Calculated properties

germanium diselenide (P6_3mc, #186), (0001) in-plane biaxial strain of -4.5%, no out-of-plane cell relaxation
functional: r²SCAN+rVV10
lowest zone-center optical phonon frequency (negative if imaginary): 26.06 cm^-1

MoPtNi2 (I-4m2)
functional: EAM (force field)
lowest zone-center optical phonon frequency (negative if imaginary): 132.7 cm^-1

InGa4P5 (R3m), +2% uniaxial strain along [0001]
functional: MACE-MPA-0 (machine-learned potential)
strain energy: 3.309 meV/atom
σ_uniaxial (tensile > 0): 2.402 GPa

barium lutetium oxide (Ba2Lu2O5) (P4/mmm, #123), 8 GPa
functional: DFT-r2SCAN
relative volume change: -6.668 %

SrCaAgAs (F-43m)
functional: HLE17
remark: doubtful: the gap is so narrow that the bands may be inverted
electron effective mass m*: 0.20 m_0

Au-In-Sn compound Au3In2Sn (R32, #155)
functional: DFT-HSE06
theoretical band gap: 0.0 eV

nickel disulfide (Pnnm, #58)
functional: DFT-PBEsol
theoretical band gap: 0.0 eV
observed: NiS2 (vaesite, Pa-3): band gap 0.27 eV (300 K, approximate value)

Na3InI3Cl3 (P1)
functional: DFT-PBEsol
E_form: -1.3 eV per atom